Simulation summary

AgNCO in P21/m, #11, -4.5% uniaxial strain along [100], other dimensions held by HSE06+D3 => computed smallest direct gap 4.683 eV
HfCu3S4 in P-43m, #215 by DFT-PBEsol => Poisson's ratio (Voigt–Reuss–Hill average) 0.281, polycrystalline longitudinal sound velocity 3.514 km s⁻¹, transverse acoustic velocity vT in polycrystalline form 1.941 km s⁻¹, Debye temperature derived from elastic moduli 235.9 K
Hf5Ta in P-62m by OFR2 => formation energy from the elements 0.09 eV atom⁻¹
Pb3Ge5 in Pmm2, #25 by DFT-PBEsol => formation energy from the elements 0.23 eV atom⁻¹
YAlF6 in Fm-3m, #225 by DFT (r2SCAN) => minimum optical phonon frequency ω_min at the Γ point (imaginary modes negative) -25.44 cm⁻¹, average electronic part of the relative permittivity 1.887, mean long-wavelength refractive index 1.374, birefringence Δn (ne − no) 0.000
Co4Rh in I4/m, #87, -1% biaxial strain in the (001) plane by DFT (r2SCAN) => V/N 11.6 Å3/atom
Mg3STe2 in P-3m1, +2% biaxial strain in the (10-10) plane, other dimensions held by hybrid DFT (HSE06) => computed smallest direct gap 1.789 eV, strain energy Es 7.573 meV atom⁻¹, average in-plane stress (tensile positive) 2.506 GPa
Ti2NbB2 in P4/mbm, #127 by r2SCAN+SOC => V/N 12.0 Å3/atom
Cu2CdSiSSe3 in Cm, #8, -0.8% uniaxial strain along [100] by hybrid DFT (HSE06) => computed band-gap energy 1.71 eV
TiNbCu in P4/nmm, #129 by DFT (r2SCAN) => V/N 15.4 Å3/atom
Ti5Mo in Cmmm by DFT (r2SCAN) => minimum optical phonon frequency ω_min at the Γ point (imaginary modes negative) 96.46 cm⁻¹
MgCdHgTe3 in Cm, #8 by PET-OMAD-S (machine-learned potential) => bulk modulus K 37 GPa
Ta2Nb5 in I4/mmm, #139 by hybrid DFT (HSE06) => formation energy from the elements 0.00 eV atom⁻¹
PbAgBi in P63mc, #186 by DFT-PBEsol => minimum optical phonon frequency ω_min at the Γ point (imaginary modes negative) 35.84 cm⁻¹
ReNiB2 in Amm2 by DFT-PBEsol => bulk modulus K 333 GPa
HfNbSi in Ima2 by PET-OMat-S (machine-learned potential) (remark: without LO-TO splitting) => highest phonon wavenumber at q = 0 (without LO–TO splitting) 368 cm⁻¹
LaIn2SbTe6 in Pm by SCAN+rVV10 => electron effective mass m* 0.24 mₑ
CaZn4Si3 in P4/mmm by DFT-PBEsol => DOS within ~0.2 eV of EF 0.222 states/eV per atom, Voigt–Reuss–Hill shear modulus 29.32 GPa, VRH-averaged elastic modulus E 78.35 GPa, second-order elastic constant C11 104.5 GPa, second-order elastic constant C12 61.56 GPa, second-order elastic constant C13 67.83 GPa
Rb2Cu2HfS4 in C222, +3% uniaxial strain along [001] by HSEsol (remark: without LO-TO splitting) => highest phonon wavenumber at q = 0 (without LO–TO splitting) 395 cm⁻¹
TiAu in P4/mmm, #123 by N12 => DOS within ~0.2 eV of EF 1.262 states/eV per atom, average Fermi velocity 4.073 10⁵ m/s, orientationally averaged unscreened plasma frequency 6.411 eV, ωp (basal plane) 6.767 eV, bare c-axis plasma frequency ωp,c 5.632 eV, ρ0λ averaged over transport directions 5.643 10⁻¹⁶ Ω m²
HfV3S3Se5 in Pm, #6 by DFT (r2SCAN) => net magnetic moment μ 0.27 Bohr magnetons per atom
MgC2 in P42/mnm, #136, +1.6% biaxial strain in the (110) plane by sX-LDA => computed smallest direct gap 3.610 eV
ScZrAu6 in P4/mmm, #123 by DFT-PBEsol => DOS within ~0.2 eV of EF 0.870 states/eV per atom
Sn3SSe3Te2 in P3m1, #156, on the lattice of Pt3SSe3Te2 by r2SCAN+D3(BJ) => minimum optical phonon frequency ω_min at the Γ point (imaginary modes negative) 44.41 cm⁻¹